Computed values

Within r2SCAN meta-GGA, Ca4AgTe5 in I4/m, No. 87 is found to have a ρ of 4.81 g cm⁻³, a ΔE vs. competing phases of 99 meV per atom, a cohesive energy of 3.71 eV atom⁻¹ and a total DOS at the Fermi energy of 0.57 per eV per atom.
Within r2SCAN meta-GGA, CoMn3Mo2N6 in R3m, No. 160 is found to have a ρ of 7.19 g cm⁻³, a ΔE vs. competing phases of 31 meV per atom and a cohesive energy of 5.03 eV atom⁻¹.
Within r2SCAN+rVV10, Cs5Cu2In2ReSe10 in C2/c, No. 15 is found to have a ρ of 5.02 g cm⁻³, a ΔE vs. competing phases of 64 meV per atom and a cohesive energy of 3.51 eV atom⁻¹.
Within r2SCAN meta-GGA, Zr2AgZn in Fm-3m, No. 225 is found to have a ρ of 7.56 g cm⁻³, a ΔE vs. competing phases of 115 meV per atom, a cohesive energy of 4.04 eV atom⁻¹ and a total DOS at the Fermi energy of 0.87 per eV per atom.
B3S4Br in P3_121, No. 152 was studied in r2SCAN meta-GGA, where its ρ equals 1.67 g cm⁻³, its ΔE vs. competing phases equals 11 meV per atom and its cohesive energy equals 4.48 eV atom⁻¹.
Within r2SCAN meta-GGA, CsRh5IrAl4Te2 in Pmmm, No. 47 is found to have a ρ of 8.10 g cm⁻³, a ΔE vs. competing phases of 24 meV per atom, a cohesive energy of 5.07 eV atom⁻¹ and a total DOS at the Fermi energy of 0.33 per eV per atom.
Within r2SCAN meta-GGA, Zr3Ti6SbO20 in P1, No. 1 is found to have a ρ of 5.10 g cm⁻³, a ΔE vs. competing phases of 22 meV per atom and a cohesive energy of 6.73 eV atom⁻¹.
Ba2Si2Te in I-42d, No. 122 was studied in r2SCAN meta-GGA, where its ρ equals 3.81 g cm⁻³ and its cohesive energy equals 4.09 eV atom⁻¹.
Gd3InS6 in Pnnm, No. 58 was studied in r2SCAN meta-GGA, where its ρ equals 5.91 g cm⁻³, its ΔE vs. competing phases equals -7 meV per atom and its cohesive energy equals 5.18 eV atom⁻¹.
Nb7Zn2C6 in R-3m, No. 166 was studied in GGA-PBEsol, where its ρ equals 7.54 g cm⁻³, its ΔE vs. competing phases equals 81 meV per atom and its total DOS at the Fermi energy equals 0.38 per eV per atom.
Within r2SCAN meta-GGA, HfTaMoPb in C2/m, No. 12 is found to have a ρ of 12.94 g cm⁻³, a cohesive energy of 5.78 eV atom⁻¹ and a total DOS at the Fermi energy of 0.821 per eV per atom.
Within GGA-PBEsol, CaNi4Al in Cmmm is found to have a ρ of 6.07 g cm⁻³ and a total DOS at the Fermi energy of 0.69 per eV per atom.